| crystal | space group | functional | mean atoms-in-molecules (AIM) basin volume for Tl [Å³] | mean atoms-in-molecules (AIM) basin volume for Sr [Å³] | mean atoms-in-molecules (AIM) basin volume for P [Å³] | mean atoms-in-molecules (AIM) basin volume for Se [Å³] |
|---|---|---|---|---|---|---|
| TlSrPSe4 | P21/m, #11 | r2SCAN+rVV10 | 30.5 | 19.6 | 14.5 | 33.6 |